First-principles data

rocksalt CaSe, at 0.5 GPa; HSE06+D3(BJ); calculated lowest direct bandgap 4.075 eV [experimental value: CaSe (NaCl type, Fm-3m) at ambient pressure: smallest direct gap 4.9 eV (single crystal, 2 K, direct gap at X point)]
LaTaO<sub>4</sub> (P2/c); DFT-HSE06; calculated lowest direct bandgap 5.773 eV